crystal  space group  theory  result  experiment
Tl4WO5  Cc  r²SCAN  D_calc 7.38 g/cm³; cohesive energy 4.45 eV atom⁻¹  -
PbYCl5  P21/c  r2SCAN+rVV10  D_calc 4.22 g/cm³; signed distance to the hull of all other phases (positive above) 11 meV atom⁻¹; cohesive energy 4.16 eV atom⁻¹  -
NOBr (nitrosyl bromide)  Pnma  r2SCAN+D4  D_calc 2.70 g/cm³; signed distance to the hull of all other phases (positive above) 181 meV atom⁻¹  -
TaMnB2  Pmc21  r²SCAN  D_calc 10.64 g/cm³; signed distance to the hull of all other phases (positive above) 82 meV atom⁻¹; cohesive energy 6.49 eV atom⁻¹; Fermi-level density of states 0.29 per eV per atom  -
Cs3SrTlPb3  C2/m  r²SCAN  D_calc 5.66 g/cm³; signed distance to the hull of all other phases (positive above) 25 meV atom⁻¹; cohesive energy 2.21 eV atom⁻¹  -
Gd2NiPt  Fm-3m  r²SCAN  D_calc 11.37 g/cm³; signed distance to the hull of all other phases (positive above) 85 meV atom⁻¹; cohesive energy 5.31 eV atom⁻¹; Fermi-level density of states 0.63 per eV per atom  -
NiMnTiO4  Imma  GGA-PBEsol  D_calc 5.09 g/cm³  -
Hf7O8N4  P-1  GGA-PBE  D_calc 10.15 g/cm³; signed distance to the hull of all other phases (positive above) 42 meV atom⁻¹; cohesive energy 7.54 eV atom⁻¹  -
POF3 (trifluorophosphine oxide)  R-3m  r2SCAN+D4  D_calc 2.28 g/cm³; signed distance to the hull of all other phases (positive above) 6 meV atom⁻¹  POF3 (phase not stated): density = 1.7 g/cm³ (at the melting point)
CaScIr4B4  F222  r²SCAN  D_calc 10.43 g/cm³; cohesive energy 6.66 eV atom⁻¹; Fermi-level density of states 0.37 per eV per atom  -
Na4Ti11O24  P21/m  r2SCAN+rVV10  D_calc 3.38 g/cm³; signed distance to the hull of all other phases (positive above) 41 meV atom⁻¹; cohesive energy 6.41 eV atom⁻¹  -
NaCo2O4  P-1  r2SCAN+U  D_calc 4.52 g/cm³; signed distance to the hull of all other phases (positive above) -1 meV atom⁻¹  -